First-principles data

Calculations on a defect pair of substitutional scandium on the aluminum site and substitutional hafnium on the aluminum site in AlN (charge -1, spin 1, about Cs symmetry, nucleus: N with 2 Al at 1.80 Å, 1 Hf at 2.05 Å and 1 Sc at 2.15 Å, 2.05 Å from the atom with the most spin) with PBEsol on HSE06 geometries yield an isotropic ¹⁴N hyperfine coupling a of -1.58 MHz, an axial ¹⁴N hyperfine coupling b (A∥ = a + 2b) of -0.66 MHz, a quadrupole coupling eQVzz/h of ¹⁴N of -0.69 MHz and a net spin on the atom (in its Voronoi cell) of 0.098 electrons.

With r2SCAN on HSE06 geometries, we obtain for a defect pair of a substitutional nitrogen impurity and a substitutional carbon impurity in Ge (at the measured lattice, charge 0, spin 1/2, about C3v symmetry, nucleus: N with 3 Ge at 1.94 to 1.95 Å, part of the defect, 3.61 Å from the atom with the most spin) (remark: in a test radical the isotropic part was over 25% off the all-electron value) an isotropic ¹⁴N hyperfine coupling a of 5.09 MHz and an axial ¹⁴N hyperfine coupling b (A∥ = a + 2b) of 0.34 MHz.

Calculations on a defect pair of substitutional beryllium on the boron site and substitutional aluminum on the boron site in h-BN (P6_3/mmc) (at the measured lattice, charge 0, spin 1/2, about C1 symmetry, nucleus: N with 3 B at 1.43 to 1.47 Å, 2.46 Å from the atom with the most spin) with PBEsol on HSE06 geometries yield an isotropic ¹⁴N hyperfine coupling a of 1.83 MHz, an axial ¹⁴N hyperfine coupling b (A∥ = a + 2b) of 1.41 MHz, a quadrupole coupling eQVzz/h of ¹⁴N of 0.46 MHz and a net spin on the atom (in its Voronoi cell) of 0.023 electrons.

With r2SCAN on HSE06 geometries, we obtain for a defect pair of substitutional nitrogen on the oxygen site and substitutional nitrogen on the oxygen site in HfZrO4 (Pc) (polar orthorhombic phase, Hf and Zr in alternate (001) planes, charge +1, spin 1/2, on the O site with 1 Hf and 2 Zr at a mean 2.11 Å and the O site with 1 Hf and 2 Zr at a mean 2.11 Å, about C1 symmetry, nucleus: N with 1 N at 1.36 Å, 1 Zr at 2.06 Å and 1 Hf at 2.16 Å, part of the defect and with the most spin) (remark: in a test radical the isotropic part was over 25% off the all-electron value) an isotropic ¹⁴N hyperfine coupling a of 34.6 MHz and an axial ¹⁴N hyperfine coupling b (A∥ = a + 2b) of 27.7 MHz.